Simulation summary

At the DFT-HSE06 level, Zr-doped wurtzite Zn0.67Mg0.33O with Zr on 4.17% of cation sites and charge-compensating vacancies on 4.17% of cation sites (no applied stress, one SQS realization with cell contents Zn28Mg16Zr2O48, uniformly poled (one domain)) (remark: the same calculation in r2SCAN+rVV10 missed its lab check) shows a piezoelectric tensor component d33 of 20.8 pm/V, a piezoelectric tensor component d31 of -7.9 pm/V, a piezoelectric tensor component d15 of -7.0 pm/V and a piezoelectric strain coefficient d33,f of a laterally clamped film, along c of 10.46 pm/V.

At the DFT-r2SCAN level, B4 ZnO with 4.17% S occupancy of the anion site (fully relaxed Zn48O46S2 supercell, single-domain) (remark: the same calculation in r2SCAN+rVV10 missed its lab check) shows a piezoelectric tensor component d33 of 11.2 pm/V, a piezoelectric tensor component d31 of -5.6 pm/V, a piezoelectric tensor component d15 of -12.8 pm/V and a piezoelectric strain coefficient d33,f of a laterally clamped film, along c of 5.65 pm/V.

At the DFT-PBEsol level, wurtzite AlN co-doped with Li (2.08% of cation sites) and Si (4.17% of cation sites) (no applied stress, one SQS realization with cell contents Al45Si2LiN48, uniformly poled (one domain)) (remark: the same calculation in r2SCAN+rVV10 missed its lab check) shows a piezoelectric tensor component d33 of 6.2 pm/V, a piezoelectric tensor component d31 of -2.6 pm/V, a piezoelectric tensor component d15 of -3.1 pm/V and a piezoelectric strain coefficient d33,f of a laterally clamped film, along c of 4.67 pm/V.

At the r2SCAN+rVV10 level, wurtzite AlN co-doped with Sr (4.17% of cation sites) and Zr (4.17% of cation sites) (no applied stress, one SQS realization with cell contents Al44Sr2Zr2N48, uniformly poled (one domain)) (remark: this method missed its lab check) shows a piezoelectric tensor component d33 of 7.1 pm/V, a piezoelectric tensor component d31 of -2.8 pm/V, a piezoelectric tensor component d15 of -3.4 pm/V and a piezoelectric strain coefficient d33,f of a laterally clamped film, along c of 5.12 pm/V.

At the DFT (LDA) level, polar orthorhombic (space group No. 29) Hf0.5Zr0.5O2 with Al on 6.25% of cation sites, compensating V_O on 1.56% and uncompensated V_O on 3.12% of O sites (fully relaxed, one Hf15Zr15Al2O61 special quasirandom structure (SQS), single-domain, x_1 along the long axis and x_3 along P, with P referenced to fluorite) (remark: not checked against measurements; uncertain, as one strain is very soft) shows a piezoelectric tensor component d33 of -3.0 pm/V, a piezoelectric tensor component d31 of -0.9 pm/V, a piezoelectric tensor component d32 of -1.2 pm/V, a piezoelectric tensor component d15 of -0.8 pm/V and a piezoelectric tensor component d24 of 12.0 pm/V.

According to DFT-r2SCAN, Ti-doped wurtzite ZnO with Ti on 2.08% of cation sites and charge-compensating vacancies on 2.08% of cation sites (no applied stress, one SQS realization with cell contents Zn46TiO48, uniformly poled (one domain)) (remark: the same calculation in r2SCAN+rVV10 missed its lab check) has a piezoelectric tensor component d33 of 12.3 pm/V, a piezoelectric tensor component d31 of -6.1 pm/V, a piezoelectric tensor component d15 of -13.2 pm/V and a piezoelectric strain coefficient d33,f of a laterally clamped film, along c of 6.03 pm/V.

At the DFT-r2SCAN level, Pca21-phase ZrO2 doped with 6.25% Gd and 6.25% Sc (cation-site basis) and containing 3.12% compensating O vacancies (O-site basis) (fully relaxed, one Zr28Gd2Sc2O62 special quasirandom structure (SQS), single-domain, x_1 along the long axis and x_3 along P, with P referenced to fluorite) (remark: not checked against measurements; a more distorted form of the stress-free polar phase is lower) shows a piezoelectric tensor component d33 of -1.2 pm/V, a piezoelectric tensor component d31 of -0.8 pm/V, a piezoelectric tensor component d32 of -3.7 pm/V, a piezoelectric tensor component d15 of -1.1 pm/V, a piezoelectric tensor component d24 of 10.3 pm/V and a piezoelectric strain coefficient d33,f of a laterally clamped film, along c of -2.72 pm/V.

According to DFT (LDA), polar orthorhombic (Pca21) ZrO2 with Ce on 6.25% of the cation sites, with the dopants filling adjacent cation planes in turn, normal to the polar phase's b axis (stress-free, Zr30Ce2O64 cell, single domain, axis 1 the long one and 3 along the polarization as counted from fluorite) (remark: not checked against measurements) has a piezoelectric tensor component d33 of -4.5 pm/V, a piezoelectric tensor component d31 of -0.2 pm/V, a piezoelectric tensor component d32 of -2.9 pm/V, a piezoelectric tensor component d15 of -1.5 pm/V, a piezoelectric tensor component d24 of 9.4 pm/V and a piezoelectric strain coefficient d33,f of a laterally clamped film, along c of -5.67 pm/V.

According to DFT-HSE06, wurtzite AlN with Mg on 16.7% of the cation sites and Ta on 8.33% of the cation sites (stress-free, one quasi-random Al36Mg8Ta4N48 cell, single domain) (remark: the same calculation in r2SCAN+rVV10 missed its lab check) has a piezoelectric tensor component d33 of 9.1 pm/V, a piezoelectric tensor component d31 of -3.4 pm/V, a piezoelectric tensor component d15 of -2.6 pm/V and a piezoelectric strain coefficient d33,f of a laterally clamped film, along c of 6.42 pm/V.

At the DFT (LDA) level, Hf0.5Zr0.5O2:(Ta,N) in the polar Pca2₁ phase, 6.25% cation-site Ta and 3.12% anion-site N (fully relaxed, one Hf15Zr15Ta2O62N2 special quasirandom structure (SQS), single-domain, x_1 along the long axis and x_3 along P, with P referenced to fluorite) (remark: not checked against measurements) shows a piezoelectric tensor component d33 of -2.4 pm/V, a piezoelectric tensor component d31 of -1.5 pm/V, a piezoelectric tensor component d32 of -2.2 pm/V, a piezoelectric tensor component d15 of -2.3 pm/V, a piezoelectric tensor component d24 of 8.3 pm/V and a piezoelectric strain coefficient d33,f of a laterally clamped film, along c of -3.71 pm/V.

According to DFT (LDA), Pca2₁ Hf0.5Zr0.5O2 with 9.38% Ba on cation sites, compensated by vacancies on 4.69% of O sites (fully relaxed, one Zr15Hf14Ba3O61 special quasirandom structure (SQS), single-domain, x_1 along the long axis and x_3 along P, with P referenced to fluorite) (remark: not checked against measurements; a more distorted form of the stress-free polar phase is lower) has a piezoelectric tensor component d33 of -13.1 pm/V, a piezoelectric tensor component d31 of 20.1 pm/V, a piezoelectric tensor component d32 of -21.2 pm/V, a piezoelectric tensor component d15 of 0.0 pm/V, a piezoelectric tensor component d24 of 5.9 pm/V and a piezoelectric strain coefficient d33,f of a laterally clamped film, along c of -8.57 pm/V.

According to r2SCAN+rVV10, wurtzite GaN co-doped with Sr (12.5% of cation sites) and Ge (12.5% of cation sites) (no applied stress, one SQS realization with cell contents Ga36Sr6Ge6N48, uniformly poled (one domain)) (remark: this method missed its lab check) has a piezoelectric tensor component d33 of 3.5 pm/V, a piezoelectric tensor component d31 of -1.7 pm/V, a piezoelectric tensor component d15 of -4.5 pm/V and a piezoelectric strain coefficient d33,f of a laterally clamped film, along c of 2.42 pm/V.